First-principles data

We ran r2SCAN+rVV10 on As2 Be1 K2 Rb2 (R3̄m, no. 166) and found that its density is 2.72 g/cm³, its energy above competing phases is 6 meV/atom and its cohesive energy is 2.47 eV/atom.
We ran r2SCAN+rVV10 on Ca4 O6 Pt1 (R3̄c, no. 167) and found that its density is 5.40 g/cm³, its energy above competing phases is -5 meV/atom and its cohesive energy is 5.55 eV/atom.
When Ba2 F6 Yb1 (P3̄m1, no. 164) is calculated with GGA-PBE, the density is 6.01 g/cm³, the energy above competing phases is 109 meV/atom, the cohesive energy is 5.09 eV/atom and the states at Fermi level is 0.21 per eV per atom.
We ran r2SCAN+rVV10 on Na(HF)₂F·H₂O (C2/m, no. 12) and found that its density is 1.68 g/cm³, its energy above competing phases is 30 meV/atom and its cohesive energy is 3.58 eV/atom.
When Cs4PdPb4 (I-4) is calculated with r2SCAN meta-GGA, the density is 5.16 g/cm³, the energy above competing phases is 47 meV/atom and the cohesive energy is 2.35 eV/atom.
We ran r2SCAN meta-GGA on Ag1 O3 Sb1 (C2/m, no. 12) and found that its density is 6.52 g/cm³ and its cohesive energy is 3.93 eV/atom.
We ran r2SCAN+rVV10 on RbNi4O6 (R-3m) and found that its density is 4.46 g/cm³, its cohesive energy is 4.59 eV/atom and its states at Fermi level is 0.17 per eV per atom.
We ran r2SCAN+U on Li1 Mn1 O6 Si2 (Cmce, no. 64) and found that its density is 3.23 g/cm³.
When Al(OH)₃·H₂O (Pc, no. 7) is calculated with r2SCAN+D4, the density is 2.46 g/cm³ and the energy above competing phases is 32 meV/atom.
When Co2 Li1 O4 (P2/m, no. 10) is calculated with r2SCAN+U, the density is 4.83 g/cm³ and the energy above competing phases is 48 meV/atom.
We ran GGA-PBE on B1 H4 K1 (P4/nmm, no. 129) and found that its density is 1.23 g/cm³, its energy above competing phases is 32 meV/atom and its cohesive energy is 3.07 eV/atom. Experimentally, B1 H4 K1 (Fm-3m) has a density of 1.17 g/cm³.
When Be1 I1 La2 Ni1 (P6̄m2, no. 187) is calculated with r2SCAN+rVV10, the density is 6.17 g/cm³, the energy above competing phases is -17 meV/atom, the cohesive energy is 4.46 eV/atom and the states at Fermi level is 0.52 per eV per atom.